Calculated properties

According to HISS, a Si DB (back bonds: 2 Ge, 1 Si) near the HfO<sub>2</sub>/SiO<sub>2</sub>/Si<sub>0.75</sub>Ge<sub>0.25</sub>(001) interface (Si<sub>0.75</sub>Ge<sub>0.25</sub> pseudomorphic to Si) (0.6 Å into the Si0.75Ge0.25 from interface 4, the lower (001) face of Si0.75Ge0.25 against SiO2, total charge +1, reaction: Si-H → bare Si + H on a nearby anion) (remark: one path at one site in one model; the products have a lower arrangement; the same calculation in HSE06 missed its lab check) has an energy of the final state relative to the neutral passivated site alone and a hole at the valence edge of Si0.75Ge0.25 of 1.50 eV.